orthorhombic F$_5$HHfK$_2$ in Amm2, P = 16 GPa
functional: MS1
strong optical absorption onset E$_{onset}$ at 10 μm⁻¹: 6.363 eV
power reflection coefficient at 589 nm: 6.232 %
refractive index at 589 nm: 1.665
k at 589 nm: 0.000
refractive index at 193 nm: 2.227
k at 193 nm: 0.223

tetragonal MoNTa in P4/nmm
functional: PBEsol+DMFT
largest screened d-shell local moment in the paramagnetic phase: 0.029 μ_B
largest instantaneous d-electron local moment: 1.710 μ_B
mass enhancement factor: 1.052

Re5S2Se4Te4 in P3m1
functional: BEEF-vdW
remark: doubtful: it includes the strain energy of another functional's geometry
formation energy per atom: 0.12 eV/atom

monoclinic F$_8$Sn$_3$ in P2$_1$/c
functional: r2SCAN+rVV10
calculated energy gap: 3.76 eV